First-principles data

Compound  Case  Theory  Remark  Result
V_O with added H near the a-ZrO₂/a-Al₂O₃ interface  0.6 Å into the a-ZrO₂ from interface 1  r2SCAN  one site in one model; one charge is only metastable; the glass itself may hold the carrier; the same calculation in HSE06 missed its lab check  0/-1 CTL referenced to the VBM of amorphous ZrO₂ 4.01 eV
O_i point defect near the interface of a-ZrO₂ on a-SiO₂  amorphous ZrO₂ layer, 0.8 Å away from interface 1, bonded to 2 oxygen when the charge is +2 and to 3 zirconium when it is -2  TASK  one site in one model; the defect moves or rebonds away from this site; not converged with the cell's size; its depth differs with its charge; the same calculation in HSE06 missed its lab check  +2/0 CTL referenced to the VBM of amorphous ZrO₂ 0.35 eV; 0/-2 CTL referenced to the VBM of amorphous ZrO₂ 1.07 eV